First-principles data

According to MACE-MPA-0 (machine-learned potential), Pt2Au (space group I4/mmm) has a volume per atom of 16 Å^3/atom.

According to HSEsol, ordered Ga0.5Al0.25In0.25P0.75As0.25 (space group Cm) has a volume per atom of 22 Å^3/atom.

According to PBEsol, BaPb4S5 (space group Immm) has a volume per atom of 27 Å^3/atom.

At the r2SCAN level, NbW8 (space group I4/mmm) shows a volume per atom of 16 Å^3/atom.

According to rVV10, Re2STe3 (space group P-1) has a volume per atom of 25 Å^3/atom.

At the r2SCAN level, Hf2ZrC2N (space group P3m1) shows a volume per atom of 12 Å^3/atom.

According to r2SCAN, ZnIn2SnN4 (space group Pmm2) has a volume per atom of 15 Å^3/atom.

According to SevenNet-0 (machine-learned potential), Ba2Pt3Cu (space group R-3m) has a volume per atom of 22 Å^3/atom.